Simulation summary

| compound | symmetry | case | theory | remark | result |
|---|---|---|---|---|---|
| TaO⁻ + F dissociation channel of electron attachment to an isolated TaOF molecule | - | - | ωB97M-V//ωB97X-D3(BJ) | not checked against measurements; spin-contaminated | thermodynamic threshold (T = 0 K) 5.11 eV |
| cyclo[CCCCHCHCH] adsorbed on Si/Ti-terminated C54-TiSi2(131) (axes a < b < c) | - | - | rev-vdW-DF2 | - | nearest surface Si distance from adsorbate C 1.85 angstrom; nearest surface Ti distance from adsorbate C 2.08 angstrom; r_max(C–C), adsorbate-internal bonds 1.44 angstrom; longest carbon-hydrogen bond length in the adsorbate 1.10 angstrom |
| c-silicon | - | tin–vacancy defect pair (Sn_Si–V_Si), charge +1, spin 1/2, about C2h symmetry, nucleus: Si with 4 Si at 2.36 to 2.39 Å, 3.92 Å from the atom with the most spin, mean of 2 alike | r2SCAN on HSE06 geometries | sensitive to the k-mesh; the isotropic part lacks core polarization | Fermi-contact hyperfine coupling a for silicon-29 -10.5 MHz; ²⁹Si anisotropic hyperfine parameter b (with A∥ = a + 2b) -2.10 MHz |
| amorphous oxide with a metal composition of In:Ga:Zn = 2:3:1 | - | H atom (neighbours Ga at 1.58 Å (which has 2 O), In at 2.17 Å (5 O); nearest O at 2.40 and 2.66 Å) at an O vacancy holding two H (charge 0; as two H on metals; the missing O was bonded to 2 In, 1 Ga and 1 Zn; nearest metals In at 1.8 Å, Ga at 2.1 Å, Zn at 2.4 Å, In at 2.4 Å and In at 3.4 Å) | HSE06 on r2SCAN geometries | such values missed their lab check, which had only other elements; a learned potential made the glass | ²H NMR quadrupolar coupling parameter C_Q 0.084 MHz; quadrupolar asymmetry parameter ηQ 0.07 |
| the gas-phase silylation Pt(MeCp)(CH3)3 + SiH2Cl2 → Pt(SiHCl2)(MeCp)(CH3)2 + CH4 | - | - | ωB97M-V on a saddle from the learned potential OrbMol-v2 | not checked against measurements; DFT didn't confirm this saddle | relative electronic energy of the singlet TS for step 1 of 2 (separated reactants taken as zero) 128.0 kJ/mol |
| gaseous pentaethoxoniobium (Nb(OEt)5) | - | Nb atom (bonded to 5 O), gas phase, single molecule | HSE06 ΔSCF on r2SCAN+rVV10 geometries | its lab check passed, but lacked some of these elements; its calibration, in a metal, may not carry over; less sure for a transition metal in a compound | vacuum-referenced Nb 3d5/2 core-level binding energy calibrated against one experimental peak 212.22 eV |
| the gas-phase reaction AlH2(OEt) → AlH2(OH) + C2H4 | - | - | transition-state theory on ωB97M(2)//PBE0-D3(BJ) | not checked against measurements | log10(k∞/s⁻¹) at 200 °C -16.6; log10(k∞/s⁻¹) at 300 °C -11.3; log10(k∞/s⁻¹) at 400 °C -7.6 |
| W→Rh substitution (W in place of Rh) at the Σ3 (112)[1-10] symmetric tilt GB in CsCl-structure RhAl | - | most energetically favourable site, 1 impurity atom per 0.87 nm² | r2SCAN meta-GGA | - | distance between the tungsten solute and its closest aluminum neighbor 2.57 angstrom; distance between the tungsten solute and its closest rhodium neighbor 2.96 angstrom; QTAIM charge of the W solute -2.40 e; Hirshfeld magnetic moment of the tungsten solute 0.00 μB; Voronoi volume of the W solute 14.4 Å3 |
| OH* → H* + O* on Rh(211) | - | - | harmonic transition-state theory on rev-vdW-DF2 | this method missed its lab check on barriers | log₁₀ of the forward rate constant kf (s⁻¹) at 200 °C 5.0; log₁₀ of the forward rate constant kf (s⁻¹) at 300 °C 6.4; log₁₀ of the forward rate constant kf (s⁻¹) at 400 °C 7.4; 300 °C reverse rate constant per site at unit coverages, log10(k/s⁻¹) 6.4 |
| the intermediate in the aqueous cleavage of the Si-Si bond of Si(OH)3-SiH3 (a cluster model of silicon) by water | - | 6 further explicit waters, in pure water, associative path; at this point: adduct | ωB97M-V/SMD//B3LYP-D4 | - | Si-Si WBO (bond to leaving group) 0.86; IAO charge on the central Si atom 1.53 e; leaving-silicon IAO charge 0.24 e |
| clean TiN(100) | - | reaction [C5H7O2]* + Mo(C6H6)2 → [C5H7O2]Mo(C6H6)* + C6H6 at a full inhibitor layer of acetylacetone (enol) (bound by Hacac → C5H7O2* + ½ H2; 3.4 per nm²), less one molecule per cell,, lateral cell area: 1.78 nm² | r2SCAN+rVV10 | - | Bader net atomic charge of the reacting O at the saddle point -1.23 e; Bader net atomic charge of the reacting Mo at the saddle point 1.26 e |
| reaction Ta((CH3)3CN)(N(CH3)2)(NH2)* → Ta((CH3)3CN)(N(CH3)2)(NH)* + H* on N-terminated ε-TaN(10-11) | - | - | optB88-vdW//rev-vdW-DF2 | the same calculation in rev-vdW-DF2 missed its lab check | forward activation barrier from the adsorbed reactant 0.93 eV |
| 4H-SiC | P63mc | N on C's site next to interstitial H, on the quasi-cubic site of C, net spin 1 μB at charge +1 and 0 μB at charge 0 | r2SCAN + one-dimensional multiphonon theory with HSE06 coupling | one charge is never the lowest (negative U); the carrier changes its orbital on the way; from an extrapolated curve; such values missed their lab check badly, and real capture can be far faster | direct NMP hole capture cross section, 300 K, charge state 0 9.6e-17 cm² |
| amorphous oxide with a metal composition of In:Ga:Zn = 1:2:1 | - | O atom (neighbours Zn at 1.83 Å (which has 3 O), Ga at 1.88 Å (5 O), Zn at 2.15 Å (5 O), In at 2.33 Å (6 O); 2.44 Å from the defect) at an O vacancy holding one H (charge -1; as H on metal; the missing O was bonded to 1 Ga and 3 Zn; nearest metals Zn at 1.7 Å, Zn at 1.8 Å, Zn at 2.3 Å, Ga at 2.8 Å and In at 3.5 Å) | LAK on r2SCAN geometries | such values missed their lab check; a learned potential made the glass; metals trap two of the electrons, and in HSE06 such forms are almost never as stable as charge +1 | ¹⁷O quadrupolar coupling constant C_Q -3.37 MHz; quadrupolar asymmetry parameter ηQ 0.64 |
| Ca4 Pd4 Si3 | C2/c, no. 15 | relaxed using the r2SCAN functional, b the shortest axis and a the longest | HSE06 + Boltzmann transport with a constant mean free path | not checked against measurements | three-axis-averaged transverse orbital Δρ/ρ(0) at Bℓ = 100 T nm (ℓ the mean free path) 5.1 %; three-axis-averaged transverse orbital Δρ/ρ(0) at Bℓ = 1000 T nm (ℓ the mean free path) 120 %; longitudinal orbital MR (three-axis average, field × mean free path = 100 T nm) 2.9 %; longitudinal orbital MR (three-axis average, field × mean free path = 1000 T nm) 48 % |
| isolated Sb adatom on Ru(0001) | - | unreacted with the surface | RPBE | the same calculation in r2SCAN+rVV10 missed its lab check | adsorption energy relative to the isolated gas-phase atom (positive = exothermic) 3.93 eV |
| ruthenium aluminide | Pm-3m, no. 221 | glide on (110) with slip vector 1/2[1-11], εzz = +3% (z ∥ plane normal), enthalpy at the corresponding fixed σzz | RPBE on r2SCAN geometries | not checked against measurements | unstable stacking energy, atoms relaxed laterally as well as along the fault normal 691 mJ/m² |
| gas-phase reaction [In(NHMe)3]2 → 2 In(NHMe)3 | - | - | a collision-limit estimate on ωB97M(2)//PBE0-D3(BJ) | not checked against measurements | log10 of an upper bound on the high-pressure rate constant in s⁻¹ at 200 °C -1.8; log10 of an upper bound on the high-pressure rate constant in s⁻¹ at 300 °C 2.0; log10 of an upper bound on the high-pressure rate constant in s⁻¹ at 400 °C 4.7 |
| tungsten carbide | P-6m2, no. 187 | silicon atoms randomly occupying tungsten lattice sites, W-site fraction 24%, overall site fraction 11.8/100 | DFT (PBEsol) | some light atoms bonded to each other | atomic RMSD from ideal lattice sites 0.20 angstrom; largest principal strain against the perfect crystal at equal volume (in any cell, uncertain by up to 2 points) 2.7 % |
| Sn5 Sr3 | Cmcm, no. 63 | r²SCAN meta-GGA geometry, axes labelled c, a, b from longest to shortest | LAK + Boltzmann transport with a constant relaxation time | the same calculation in r2SCAN missed its lab check on Hall coefficients for a constant mean free path | ordinary Hall coefficient R0 at 295 K in a weak field parallel to a (negative for electron-like carriers) 2.45 ×10⁻¹⁰ m³/C; ordinary RH at 295 K (H ∥ b, low-field limit, negative if electron-like) 2.34 ×10⁻¹⁰ m³/C; RH (ordinary, B → 0, B ∥ c, T = 295 K, negative if electron-like) -2.14 ×10⁻¹⁰ m³/C; direction-averaged ordinary low-field Hall coefficient RH at 295 K (negative for electrons) 0.884 ×10⁻¹⁰ m³/C |
| gas-phase dissociation AlCl(NMe2)2 → Al(NMe2)2 + Cl | - | - | PBE0-D3(BJ)//ωB97X-D3(BJ) | not checked against measurements | bond cleavage energy at 0 K 5.12 eV |
| gas-phase reaction Mo(OtBu)6 → Mo(OH)(OtBu)5 + Me2C=CH2 | - | - | ωB97M-V//PBE0-D3(BJ) | not checked against measurements | enthalpy of reaction at 298 K 59.2 kJ/mol; ΔG (298 K, 1 bar) -1 kJ/mol; ΔG (500 K, 1 bar) -43 kJ/mol; ΔG (700 K, 1 bar) -83 kJ/mol |
| Si–F bond cleavage in SiF3-F by H3PO4 in aqueous solution | - | explicit solvation by 3 further H2O, 1 mol dm⁻³ etchant, by an associative mechanism | ωB97M-V/C-PCM//B3LYP-D4 | this method missed its lab check; the change with temperature is unreliable | lg(k/s⁻¹) per bond from Eyring theory at 80 °C and c(etchant) = 1 mol/L 4.5; lg(k/s⁻¹) per bond from Eyring theory at 160 °C and c(etchant) = 1 mol/L 4.3 |
| amorphous InGaZnO4 quenched at 3 K/ps | - | O atom (bonded to 1 In, 1 Ga and 1 Zn at 1.84 to 2.12 Å), no defects, quench #7 | r2SCAN with semicore states | such values missed their lab check; a learned potential made the glass; the sign means little, as η is near 1 | ¹⁷O quadrupolar coupling constant C_Q -3.56 MHz |
| lanthanum oxide | P-3m1, no. 164 | A-type structure | r2SCAN meta-GGA | - | Bader charge of O (on the site beside 4 La) -1.37 e; Bader charge of La (on the site beside 7 O) 2.08 e; Bader charge of O (on the site beside 6 La and 6 O) -1.44 e |
| F-covered α-cristobalite SiO2(101) (F coverage = 4.9 nm⁻²) | - | surface Si atom (bonded to F and 2 O, and to O of the adsorbate; 1.5 Å below the adsorbate-free surface's top heavy atom) beside adsorbed atomic O, at a coverage of 0.61/nm² | r2SCAN+rVV10 | a bond of the surface opens | silicon–fluorine bond length 1.57 angstrom; Si-O bond length (min) 1.60 angstrom; largest bonded Si–O distance 1.61 angstrom; distance from surface Si to the bonded O atom of the adsorbate 1.65 angstrom |
| the reaction AlCl2* → AlCl* + Cl* on Ir(111) | - | - | r2SCAN+rVV10//rev-vdW-DF2 | this method puts whole depositions too far uphill | reaction energy with each species adsorbed separately -0.01 eV |
| nitrogen substituted on the oxygen site at the 180° domain wall on (100) in ferroelectric Pca2_1 HfO2 | - | tetragonal mode preserved across the wall, polar layers in registry, charge state -1, defect at (0.25, 0.75, 0.25) in the nonpolar parent cell, 3-fold coordinated O site, one defect per 51 Å² of wall, wall motion with O remaining inside its cation tetrahedron | HSE06 on r2SCAN+rVV10 geometries | not checked against measurements; the fixed cell favours places midway through a step; depends on the cell's width; uncorrected for its images' field, which can attract the wall | easier-direction activation barrier for a domain-wall step across the defect 0.234 eV; energy barrier for the DW to step through the point defect, hard direction of motion 0.366 eV; overall energy barrier for the domain wall to pass the defect, easier direction 0.410 eV; maximum cumulative energy rise as the domain wall passes the defect, harder direction 0.416 eV |
| Ta,N-codoped polar orthorhombic ZrO2 (Pca2₁) with Ta on 12.5% of cation sites and N on 6.25% of anion sites | - | zero pressure, single Zr28Ta4O60N4 SQS realization, uniform (no nucleation or domain walls) switching through the tetragonal phase | r2SCAN+rVV10 | this method missed its lab check; real films switch at far lower fields | homogeneous-switching coercive field from the path's steepest slope, forward 8.5 MV/cm; Ec (intrinsic, max. path slope, backward) 12.0 MV/cm |
| product complex of the gas-phase silylation Ti(N(CH3)2)4 + SiH4 → Ti(N(CH3)2)3(SiH3) + HN(CH3)2 | - | multiplicity = 1 | ωB97X-D3(BJ) | - | interatomic distance R(Ti-N) for the bond cleaved during the reaction 2.37 angstrom; bond order (Mayer) of the Ti–N bond broken on going from reactants to products 0.29; interatomic distance R(H-Si) for the bond cleaved during the reaction 3.09 angstrom; bond order (Mayer) of the H–Si bond broken on going from reactants to products 0.00; Ti–Si distance (bond formed in the reaction) 2.59 angstrom; Mayer bond index of the Ti-Si bond that the reaction creates 0.87 |
| gas-phase reaction AlH(CH3)2 → Al(CH3) + CH4 | - | - | r2SCAN-D4//PBE0-D3(BJ) | the same calculation in ωB97M-V missed its lab check on main-group barriers | activation enthalpy of an individual reaction step at 298 K 287.8 kJ/mol |
| titanium tin carbide MAX phase | - | monocrystalline, zero surface specularity, mean over crystallographic orientations | r2SCAN+SOC + a Boltzmann size-effect model | not checked against measurements; its bulk resistivity comes from a calculation that missed its lab check | square-wire resistivity at 295 K and 5 nm linewidth 51.7 μΩ·cm; square-wire resistivity at 295 K and 10 nm linewidth 33.9 μΩ·cm; square-wire resistivity at 295 K and 20 nm linewidth 25.0 μΩ·cm; square-wire resistivity at 295 K and 50 nm linewidth 20.0 μΩ·cm |